initially bare Au(100), after adsorbing 17.8 F per nm², 1.34 nm² cell by r2SCAN+rVV10 (remark: a rebuilt layer, which a real surface needn't reach; from a provisional projection) => ⟨ICOHP⟩ of intact Au–Au back bonds prior to surface modification (lifted surface Au bearing 4 added F) -0.83 eV, avg. ICOHP, intact back bonds to Au (modified surface, lifted surface Au bonded to 4 added F) -0.20 eV